{"formula": "monoclinic Ca2HfO6Zr", "sg": "P2_1/c", "case": "vacant oxygen site, site 4e at 0.35 0.04 0.25", "xc": "r2SCAN with HSE06 band edges", "remark": "further charges may be stable", "unpaired electron number in the q = +2 state": 0.00, "unpaired electron number in the q = +1 state": 1, "unpaired electron number in the q = 0 state": 0.00}